First-principles data

Within HSE06, a neutral H interstitial in Pd3Al [P4/mbm] (32-atom cell, Al-rich) (remark: doubtful: it includes the strain energy of another functional's geometry) is found to have a ΔE_f of -0.44 eV.

A neutral O vacancy (next to 2 Ta) in K3ZrTa2O9 [P-3m1] (30-atom cell, from the pure elements) was studied in HSE06 (remark: doubtful: it includes the strain energy of another functional's geometry), where its ΔE_f equals -1.47 eV.

Within LDA, a neutral interstitial H atom (H_i) in ZnAs2 [I4122, No. 98] (zinc-rich, 24 atoms/cell) (remark: doubtful) is found to have a ΔE_f of 0.86 eV.

Within r2SCAN, a neutral H vacancy (10-fold site) in a sheet of LuH2Br (32-atom cell, from the pure elements) is found to have a ΔE_f of 1.17 eV.